{"formula": "GeSn₂N₄", "sg": "Pm", "xc": "DFT-PBE", "remark": "doubtful", "hole mass (harmonic mean over directions) [m_e]": 2.002}
{"formula": "Cu₂BrI", "sg": "R3m", "xc": "r2SCAN+rVV10", "hole mass (harmonic mean over directions) [m_e]": 0.503}
{"formula": "K₅AgTe₃", "sg": "P6̄2m", "xc": "DFT-PBEsol", "remark": "doubtful", "hole mass (harmonic mean over directions) [m_e]": 3.405}
{"formula": "RbKH4N2", "sg": "Pm", "case": "+1.5% uniaxial strain along [100]", "xc": "DFT (LDA)", "remark": "doubtful", "hole mass (harmonic mean over directions) [m_e]": 1.458}
{"formula": "HfSiC₂", "sg": "P6₃mc", "xc": "optB86b-vdW", "hole mass (harmonic mean over directions) [m_e]": 1.295}
{"formula": "Ge₃Si₃N₈", "sg": "R3", "case": "-0.75% uniaxial strain parallel to [0001]", "xc": "DFT-PBE", "hole mass (harmonic mean over directions) [m_e]": 1.436, "energy relative to the unstrained cell [meV/atom]": 0.830, "uniaxial stress, positive in tension [GPa]": -3.150}
{"formula": "Li₃PS₄", "sg": "I4̄2m", "case": "P = 2.5 GPa", "xc": "DFT-PBE", "hole mass (harmonic mean over directions) [m_e]": 1.304}
{"formula": "Pb₂ZnF₆", "sg": "I4/mmm", "case": "P = 2.5 GPa", "xc": "rVV10", "hole mass (harmonic mean over directions) [m_e]": 1.187}
{"formula": "iron pyrite (FeS₂)", "xc": "DFT-r2SCAN", "remark": "doubtful", "hole mass (harmonic mean over directions) [m_e]": 2.151}
{"formula": "SICl", "sg": "R3̄", "xc": "DFT-PBEsol", "hole mass (harmonic mean over directions) [m_e]": 0.944}
{"formula": "Zn₂Ge₂AsP₃", "sg": "C2", "case": "P = 6 GPa", "xc": "DFT-PBE", "hole mass (harmonic mean over directions) [m_e]": 0.195}
{"formula": "CdMgSSe", "sg": "P3m1", "case": "+1.5% uniaxial strain along [1-100]", "xc": "PBE+D4", "hole mass (harmonic mean over directions) [m_e]": 0.408}
{"formula": "beta-Li₂SO₄", "case": "-0.75% uniaxial strain parallel to [010]", "xc": "r2SCAN+D3(BJ)", "remark": "doubtful", "hole mass (harmonic mean over directions) [m_e]": 6.491}
{"formula": "Ga₄Se₃S", "sg": "Cm", "xc": "r2SCAN+rVV10", "hole mass (harmonic mean over directions) [m_e]": 0.353}
{"formula": "CaCdF4", "sg": "P4/mmm", "case": "-1.6% biaxial strain in the (100) plane", "xc": "DFT (LDA)", "hole mass (harmonic mean over directions) [m_e]": 1.913, "energy relative to the unstrained cell [meV/atom]": 3.490, "mean in-plane stress, positive in tension [GPa]": -2.734}
{"formula": "HfZrSn₂O₈", "sg": "Pm", "case": "constrained to the HfZrTi₂O₈ lattice", "xc": "DFT-PBEsol", "remark": "doubtful", "hole mass (harmonic mean over directions) [m_e]": 5.411}
{"formula": "SnSi₃O₈", "sg": "C2", "xc": "PBE+D3", "remark": "doubtful", "hole mass (harmonic mean over directions) [m_e]": 4.229}
{"formula": "Tl₂TeCl₆", "sg": "Fm3̄m", "case": "+1% uniaxial strain parallel to [001]", "xc": "DFT-PBEsol", "hole mass (harmonic mean over directions) [m_e]": 4.696}
{"formula": "Sr₂BiTaO₆", "sg": "Pmm2", "case": "constrained to the Ca₂BiTaO₆ lattice", "xc": "rVV10", "remark": "doubtful", "hole mass (harmonic mean over directions) [m_e]": 1.144}
{"formula": "Ba3SrO4", "sg": "Pm-3m", "case": "+4.5% uniaxial strain along [001], other dimensions held", "xc": "DFT-PBE", "hole mass (harmonic mean over directions) [m_e]": 0.993, "uniaxial stress, positive in tension [GPa]": 4.191}
{"formula": "Mg₃Zn₂O₅", "sg": "R3̄m", "case": "P = 2 GPa", "xc": "DFT-PBE", "hole mass (harmonic mean over directions) [m_e]": 1.193}
{"formula": "fluorite-type SrF₂", "case": "-1.6% equibiaxial strain in (110)", "xc": "DFT-PBE", "hole mass (harmonic mean over directions) [m_e]": 2.172}
{"formula": "AlCl₃", "sg": "C2/m", "case": "P = 1 GPa", "xc": "PBE+D3(BJ)", "hole mass (harmonic mean over directions) [m_e]": 1.454}
{"formula": "Hf₃Zr₂S₁₀", "sg": "P3̄m1", "xc": "vdW-DF", "hole mass (harmonic mean over directions) [m_e]": 0.646}